compound  space group  functional  result
MnSe  P63mc  DFT-r2SCAN  rms atomic displacement of manganese per Cartesian direction at 0 K 0.053 Å; rms atomic displacement of selenium per Cartesian direction at 0 K 0.047 Å
CoF$_{6}$Ru  R-3, no. 148  r²SCAN+U  rms atomic displacement of cobalt per Cartesian direction at 0 K 0.043 Å; rms atomic displacement of ruthenium per Cartesian direction at 0 K 0.034 Å; rms atomic displacement of fluorine per Cartesian direction at 0 K 0.064 Å
Cu$_{2}$GeS$_{2}$Te$_{2}$Zn  Fmm2, no. 42  DFT-r2SCAN  rms atomic displacement of copper per Cartesian direction at 0 K 0.053 Å; rms atomic displacement of zinc per Cartesian direction at 0 K 0.050 Å; rms atomic displacement of germanium per Cartesian direction at 0 K 0.042 Å; rms atomic displacement of tellurium per Cartesian direction at 0 K 0.038 Å; rms atomic displacement of sulfur per Cartesian direction at 0 K 0.051 Å
CuGaSe$_{3}$Zn  Cm, no. 8  DFT-r2SCAN  rms atomic displacement of copper per Cartesian direction at 0 K 0.053 Å; rms atomic displacement of zinc per Cartesian direction at 0 K 0.049 Å; rms atomic displacement of gallium per Cartesian direction at 0 K 0.044 Å; rms atomic displacement of selenium per Cartesian direction at 0 K 0.042 Å
Nd2(C3H2O6)3·6H2O  R32  r²SCAN+rVV10  rms atomic displacement of neodymium per Cartesian direction at 0 K 0.034 Å; rms atomic displacement of hydrogen per Cartesian direction at 0 K 0.137 Å; rms atomic displacement of carbon per Cartesian direction at 0 K 0.055 Å; rms atomic displacement of oxygen per Cartesian direction at 0 K 0.072 Å
Ag$_{2}$BaGeSeTe$_{3}$  P1, no. 1  r²SCAN+rVV10  rms atomic displacement of silver per Cartesian direction at 0 K 0.064 Å; rms atomic displacement of barium per Cartesian direction at 0 K 0.045 Å; rms atomic displacement of germanium per Cartesian direction at 0 K 0.044 Å; rms atomic displacement of tellurium per Cartesian direction at 0 K 0.044 Å; rms atomic displacement of selenium per Cartesian direction at 0 K 0.049 Å
CuInSe2  P-4m2  r²SCAN+rVV10  rms atomic displacement of copper per Cartesian direction at 0 K 0.055 Å; rms atomic displacement of indium per Cartesian direction at 0 K 0.042 Å; rms atomic displacement of selenium per Cartesian direction at 0 K 0.044 Å
AgAlSeTe  I2$_{1}$2$_{1}$2$_{1}$, no. 24  r²SCAN+rVV10  rms atomic displacement of silver per Cartesian direction at 0 K 0.056 Å; rms atomic displacement of aluminum per Cartesian direction at 0 K 0.054 Å; rms atomic displacement of tellurium per Cartesian direction at 0 K 0.042 Å; rms atomic displacement of selenium per Cartesian direction at 0 K 0.047 Å
ErP$_{2}$Se$_{6}$Tl  P2$_{1}$, no. 4  r²SCAN+rVV10  rms atomic displacement of thallium per Cartesian direction at 0 K 0.046 Å; rms atomic displacement of erbium per Cartesian direction at 0 K 0.037 Å; rms atomic displacement of phosphorus per Cartesian direction at 0 K 0.047 Å; rms atomic displacement of selenium per Cartesian direction at 0 K 0.046 Å
CoCrV4O12  P1  r²SCAN+U  rms atomic displacement of cobalt per Cartesian direction at 0 K 0.045 Å; rms atomic displacement of chromium per Cartesian direction at 0 K 0.040 Å; rms atomic displacement of vanadium per Cartesian direction at 0 K 0.042 Å; rms atomic displacement of oxygen per Cartesian direction at 0 K 0.064 Å
TiSn(PO4)2  P21/m  DFT-r2SCAN  rms atomic displacement of titanium per Cartesian direction at 0 K 0.039 Å; rms atomic displacement of tin per Cartesian direction at 0 K 0.041 Å; rms atomic displacement of phosphorus per Cartesian direction at 0 K 0.041 Å; rms atomic displacement of oxygen per Cartesian direction at 0 K 0.059 Å
CdO$_{4}$Se  Pmn2$_{1}$, no. 31  DFT-r2SCAN  rms atomic displacement of cadmium per Cartesian direction at 0 K 0.043 Å; rms atomic displacement of selenium per Cartesian direction at 0 K 0.038 Å; rms atomic displacement of oxygen per Cartesian direction at 0 K 0.065 Å